DFT results

Bi1 Ga2 Sr5 (I4/mcm, no. 140) / r²SCAN / electrons per atom (filled shells, Ga 4s): 1.5 / band centre from the Fermi level (filled shells, Ga 4s): -5.71 eV / electrons per atom (filled shells, Ga 4p): 3.2 / band centre from the Fermi level (filled shells, Ga 4p): -1.09 eV / electrons per atom (filled shells, Bi 6s): 1.9 / band centre from the Fermi level (filled shells, Bi 6s): -10.69 eV
Ge1 K2 O9 Si3 (P6_3/m, no. 176) / r²SCAN / electrons per atom (filled shells, K 3p): 6.0 / band centre from the valence band top (filled shells, K 3p): -11.46 eV / electrons per atom (filled shells, Ge 4s): 0.6 / band centre from the valence band top (filled shells, Ge 4s): -8.39 eV / electrons per atom (filled shells, Ge 4p): 1.0 / band centre from the valence band top (filled shells, Ge 4p): -5.23 eV
F1 O4 P1 Zn2 (C2/c, no. 15) / r²SCAN / electrons per atom (filled shells, Zn 3d): 10 / band centre from the valence band top (filled shells, Zn 3d): -4.01 eV / electrons per atom (filled shells, P 3p): 1.0 / band centre from the valence band top (filled shells, P 3p): -5.48 eV / electrons per atom (filled shells, O 2p): 5.2 / band centre from the valence band top (filled shells, O 2p): -3.31 eV
La6 Rh2 Sn1 (C2/m, no. 12) / r²SCAN / electrons per atom (filled shells, Sn 5s): 1.4 / band centre from the Fermi level (filled shells, Sn 5s): -7.06 eV / electrons per atom (filled shells, Sn 5p): 2.9 / band centre from the Fermi level (filled shells, Sn 5p): -1.74 eV
Pd2AuIn2 (P4/mbm) / r²SCAN / electrons per atom (filled shells, In 5p): 2.1 / band centre from the Fermi level (filled shells, In 5p): -3.49 eV
Fe2 O24 P6 Sb1 V3 (P1, no. 1) / r2SCAN+U / electrons per atom (filled shells, Sb 5p): 1.1 / band centre from the valence band top (filled shells, Sb 5p): -8.90 eV / electrons per atom (filled shells, P 3p): 1.0 / band centre from the valence band top (filled shells, P 3p): -6.91 eV / electrons per atom (filled shells, O 2p): 5.0 / band centre from the valence band top (filled shells, O 2p): -4.75 eV
Al3 Hf5 (P6_3/mcm, no. 193) / r²SCAN / electrons per atom (filled shells, Hf 5d): 3.0 / band centre from the Fermi level (filled shells, Hf 5d): -1.49 eV / electrons per atom (filled shells, Al 3p): 2.5 / band centre from the Fermi level (filled shells, Al 3p): -2.02 eV
Co2 Zn9 Zr3 (Immm, no. 71) / r²SCAN / electrons per atom (filled shells, Zr 4d): 3.6 / band centre from the Fermi level (filled shells, Zr 4d): -1.94 eV / electrons per atom (filled shells, Co 3d): 8.0 / band centre from the Fermi level (filled shells, Co 3d): -2.12 eV / electrons per atom (filled shells, Zn 3d): 9.9 / band centre from the Fermi level (filled shells, Zn 3d): -7.43 eV
Ag1 Br8 K4 Rb3 (C2/m, no. 12) / r2SCAN+rVV10 / electrons per atom (filled shells, Rb 4p): 6.0 / band centre from the valence band top (filled shells, Rb 4p): -9.37 eV / electrons per atom (filled shells, K 3p): 6.0 / band centre from the valence band top (filled shells, K 3p): -12.23 eV / electrons per atom (filled shells, Ag 4d): 10 / band centre from the valence band top (filled shells, Ag 4d): -1.58 eV
Ga1 K5 Sn2 (P2_1/m, no. 11) / r²SCAN / electrons per atom (filled shells, Sn 5s): 1.6 / band centre from the valence band top (filled shells, Sn 5s): -6.37 eV / electrons per atom (filled shells, Sn 5p): 3.6 / band centre from the valence band top (filled shells, Sn 5p): -0.91 eV
Ge2 Se3 Te1 Y6 (C2/m, no. 12) / r2SCAN+rVV10 / electrons per atom (filled shells, Y 4d): 2.0 / electrons per atom (filled shells, Ge 4s): 1.3 / band centre from the Fermi level (filled shells, Ge 4s): -8.38 eV / electrons per atom (filled shells, Ge 4p): 3.3 / band centre from the Fermi level (filled shells, Ge 4p): -1.93 eV / electrons per atom (filled shells, Te 5s): 1.6
B2 Eu2 Mn1 O6 (C2/m, no. 12) / r2SCAN+U / electrons per atom (filled shells, B 2p): 1.0 / band centre from the valence band top (filled shells, B 2p): -8.46 eV / electrons per atom (filled shells, O 2p): 4.9 / band centre from the valence band top (filled shells, O 2p): -6.75 eV
Ca2YSnN (P4/mmm) / r²SCAN / electrons per atom (filled shells, N 2p): 4.6 / band centre from the Fermi level (filled shells, N 2p): -2.71 eV
C16H8Br2F4N2 (P-1, no. 2) / r2SCAN+rVV10 / electrons per atom (filled shells, C 2p): 2.6 / band centre from the valence band top (filled shells, C 2p): -5.01 eV / electrons per atom (filled shells, H 1s): 0.7 / band centre from the valence band top (filled shells, H 1s): -5.68 eV / electrons per atom (filled shells, N 2p): 3.6 / band centre from the valence band top (filled shells, N 2p): -3.21 eV
Hg1 O8 Pu1 S2 (C2/m, no. 12) / r2SCAN+rVV10 / electrons per atom (filled shells, Hg 5d): 10 / band centre from the Fermi level (filled shells, Hg 5d): -4.62 eV / electrons per atom (filled shells, Pu 6d): 1.4 / band centre from the Fermi level (filled shells, Pu 6d): -6.03 eV / electrons per atom (filled shells, Pu 5f): 4.9 / band centre from the Fermi level (filled shells, Pu 5f): -1.87 eV
Br4 Ce1 (P2/c, no. 13) / r2SCAN+rVV10 / electrons per atom (filled shells, Ce 5d): 2.0 / electrons per atom (filled shells, Ce 4f): 1.0 / band centre from the valence band top (filled shells, Ce 4f): -0.77 eV / electrons per atom (filled shells, Br 4p): 5.2 / band centre from the valence band top (filled shells, Br 4p): -1.27 eV